DFT results

[PBE] B3N2P (Cm), Si substituting for B (SiB) (site 4 of 6), 1 out of 18: mean distance from the doped site to its nearest neighbour = 1.677 Å, change in volume per atom = 6.625 %
[r2SCAN] tungsten trioxide (WO3) (P-421m), N substituting for O (NO) (next to 1 W), 8.33% N substitution: mean distance from the doped site to its nearest neighbour = 1.915 Å, change in volume per atom = 0.960 %
[PBE] ordered W0.5Mo0.5O3 (P4/n), N substituting for O (NO) (next to 1 Mo), 1 out of 24: mean distance from the doped site to its nearest neighbour = 1.716 Å